First-principles data

Ti4Co3IrBi4 (P-43m); GW (G₀W₀@HSE06); calculated direct band gap 1.385 eV; median optical transition energy E_med 3.546 eV
TiTa₂Sr₃O₉ (P-3m1), under uniaxial strain of -2.4% in the [11-20] direction; LDA (VWN); DOS within ~0.4 eV of E_F 0.222 states/eV per atom
Sm₃LaN₄ (Pm-3m), -3.6% strain along the [110] axis, no transverse cell relaxation; PBEsol (remark: doubtful: the average over energy may be far from the value at the Fermi level itself, and can even change the other way); DOS within ~0.2 eV of E_F 2.406 states/eV per atom
AgK₂Cs₃Sb₂ (R-3m), biaxially strained by -1.2% in the (10-10) plane; HSE06; unit-cell parameter a 6.314 Å; lattice parameter c 29.38 Å; mass density 4.107 g cm⁻³; mean NN distance 3.332 Å; distance from cesium to the closest atom in its first coordination shell 3.724 Å; largest Cs–ligand distance in the first coordination shell 4.471 Å
Ba2GaNbO6 (P4/mmm); HSE06 (remark: without LO-TO splitting); highest-frequency Γ mode without LO–TO splitting 707 cm-1
CSe₂ (Cmce), 0.5 GPa; DD-PBE0; calculated band-gap energy 3.04 eV
CuPt₇ (Fm-3m), 5 GPa; HSE06; DOS within ~0.2 eV of E_F 0.684 states/eV per atom
Al₃Ag₅ (C2/m); PBEsol; DOS within ~0.2 eV of E_F 0.256 states/eV per atom